Calculated properties

When Ca₂CoSi in #129 is calculated with r2SCAN meta-GGA, the magnetic moment per atom is 0.00 μB/atom.
When NdTmO2Te in I4mm is calculated with HSE06 hybrid DFT (remark: 4f levels left out), the theoretical minimum vertical gap between the valence and conduction bands is 2.94 eV and the theoretical energy gap including spin-orbit interaction is 1.85 eV.
We ran r²SCAN+U on Zn₅Ni₂₄RuO₃₀ in #12 and found that its mass per unit volume is 6.90 g/cm^3.
When Ca₄UON₄ in #87 is calculated with r2SCAN meta-GGA, the modulus of rigidity (G) is 74 GPa and the E is 182 GPa.
We ran r²SCANh on In₈V₇O₂₈(PO₄) in #35 and found that its magnetic moment per atom is 0.00 μB/atom.
When CoNi₂Ga₄ in #139 is calculated with r2SCAN meta-GGA, the largest atomic magnetic moment is 1.07 μB, the magnetization is 0.15 T, the unsigned degree of spin polarisation at E_F is 13 % and the energy of the lowest non-ferromagnetic order relative to the ferromagnetic state is 12 meV per magnetic atom.
When SrMgCl₄ in #88 is calculated with r²SCAN+rVV10, the bulk modulus B is 38 GPa.
When MoIn₃₂Sn₁₅Te₁₆ in #81 is calculated with r²SCAN+rVV10, the mass per unit volume is 5.50 g/cm^3, the decomposition energy (negative if stable) is 91 meV/atom, the energy of cohesion is 2.99 eV/atom and the N(E_F) is 0.00 per eV per atom.